crystal & system & functional & remark & result \\
\hline
amorphous In-Ga-Zn oxide (In:Ga:Zn = 1:1:2) & Ga atom (bonded to 6 O; 3.73 Å from the defect) at an O vacancy holding one H (charge +1; as H on metal; the missing O was bonded to 1 In, 1 Ga and 2 Zn; nearest metals Zn at 1.9 Å, Zn at 1.9 Å, In at 2.3 Å, Ga at 2.9 Å and Ga at 3.6 Å) & LAK on r2SCAN geometries & such values missed their lab check; a learned potential made the glass & ⁷¹Ga NMR quadrupolar coupling parameter C_Q 14.3 MHz \\
non-crystalline In–Ga–Zn oxide with [In]:[Ga]:[Zn] = 4:2:3 & Ga atom (bonded to 4 O at 1.80 to 1.94 Å), melt-quench model no. 3, without defects & HSE06 on r2SCAN geometries & such values missed their lab check; a learned potential made the glass & ⁷¹Ga NMR quadrupolar coupling parameter C_Q -23.8 MHz \\
amorphous InGaZnO$_{4}$ with a low mass density of 5.53 g cm⁻³ & Ga atom (bonded to 5 O; 3.78 Å from the defect) at interstitial H (charge -1; as H on metal; nearest metals In at 1.9 Å, In at 2.3 Å, Ga at 3.2 Å, In at 3.2 Å and In at 3.3 Å) & HSE06 on r2SCAN geometries & such values missed their lab check; a learned potential made the glass; usually not the lowest form at this charge; the sign means little, as η is near 1 & ⁷¹Ga NMR quadrupolar coupling parameter C_Q 6.5 MHz \\
amorphous GaZnO_x (Ga/Zn = 1/1) & Ga atom (bonded to 4 O; 3.79 Å from the defect) at an O vacancy (charge 0; the missing O was bonded to 2 Ga and 1 Zn; nearest metals Zn at 1.6 Å, Ga at 1.6 Å, Ga at 2.7 Å, Zn at 3.7 Å and Ga at 3.7 Å) & HSE06 on r2SCAN geometries & such values missed their lab check; a learned potential made the glass & ⁷¹Ga NMR quadrupolar coupling parameter C_Q 13.0 MHz \\
amorphous InGaO_x (In/Ga = 1/1) & Ga atom (bonded to 4 O at 1.82 to 1.92 Å), melt-quench model no. 3, without defects & HSE06 on r2SCAN geometries & such values missed their lab check; a learned potential made the glass & ⁷¹Ga NMR quadrupolar coupling parameter C_Q 24.7 MHz \\
amorphous In-Ga-Zn oxide (In:Ga:Zn = 2:2:1) & Ga atom (bonded to 5 O at 1.87 to 2.09 Å), defect-free, quenched sample 7 & r2SCAN with semicore states & such values missed their lab check; a learned potential made the glass & ⁷¹Ga NMR quadrupolar coupling parameter C_Q -22.9 MHz \\
amorphous GaZnO_x (Ga/Zn = 2/1) & Ga atom (bonded to 5 O; 3.28 Å from the defect) at an O vacancy holding two H (charge 0; as two H on metals; the missing O was bonded to 3 Ga; nearest metals Ga at 1.9 Å, Ga at 2.0 Å, Ga at 2.4 Å, Ga at 3.3 Å and Ga at 3.4 Å) & HSE06 on r2SCAN geometries & such values missed their lab check; a learned potential made the glass & ⁷¹Ga NMR quadrupolar coupling parameter C_Q -17.6 MHz \\
amorphous InGaO_x (In/Ga = 1/5) & Ga atom (bonded to 4 O; 3.89 Å from the defect) at interstitial H (charge +1; as a hydroxyl; nearest metals Ga at 2.3 Å, Ga at 2.4 Å, Ga at 2.5 Å, Ga at 2.8 Å and Ga at 3.4 Å) & DFT (r2SCAN) & such values missed their lab check; a learned potential made the glass; includes a lasting rearrangement of the glass & ⁷¹Ga NMR quadrupolar coupling parameter C_Q 10.4 MHz; quadrupolar asymmetry parameter η$_{Q}$ 0.81 \\
non-crystalline In–Ga–Zn oxide with [In]:[Ga]:[Zn] = 2:3:1 & Ga atom (bonded to 4 O; 3.37 Å from the defect) at an O vacancy holding two H (charge +2; as one H on metal and a hydroxyl; the missing O was bonded to 2 In, 1 Ga and 1 Zn; nearest metals Ga at 1.8 Å, In at 2.2 Å, Zn at 2.5 Å, In at 2.5 Å and In at 3.6 Å) & HSE06 on r2SCAN geometries & such values missed their lab check; a learned potential made the glass & ⁷¹Ga NMR quadrupolar coupling parameter C_Q 12.6 MHz \\
non-crystalline In–Ga–Zn oxide with [In]:[Ga]:[Zn] = 1:2:1 & Ga atom (bonded to 5 O; 3.65 Å from the defect) at an O vacancy holding one H (charge -1; as H on metal; the missing O was bonded to 1 In, 2 Ga and 1 Zn; nearest metals Ga at 1.6 Å, In at 1.8 Å, Ga at 2.1 Å, Zn at 2.6 Å and Zn at 3.6 Å) & LAK on r2SCAN geometries & such values missed their lab check; a learned potential made the glass; metals trap two of the electrons, and in HSE06 such forms are almost never as stable as charge +1 & ⁷¹Ga NMR quadrupolar coupling parameter C_Q 26.9 MHz \\
amorphous In-Ga-Zn oxide (In:Ga:Zn = 3:1:1) & Ga atom (bonded to 4 O; 3.83 Å from the defect) at an O vacancy (charge +2; the missing O was bonded to 3 In; nearest metals In at 2.6 Å, In at 2.6 Å, In at 2.7 Å, In at 3.1 Å and In at 3.5 Å) & DFT (r2SCAN) & such values missed their lab check; a learned potential made the glass; the sign means little, as η is near 1 & ⁷¹Ga NMR quadrupolar coupling parameter C_Q -15.7 MHz; quadrupolar asymmetry parameter η$_{Q}$ 0.98 \\
amorphous Ga$_{2}$O$_{3}$ (a-Ga$_{2}$O$_{3}$) & Ga atom (bonded to 4 O at 1.85 to 1.89 Å), melt-quench model no. 3, without defects & DFT (r2SCAN) & such values missed their lab check; a learned potential made the glass & ⁷¹Ga NMR quadrupolar coupling parameter C_Q 2.2 MHz; quadrupolar asymmetry parameter η$_{Q}$ 0.65 \\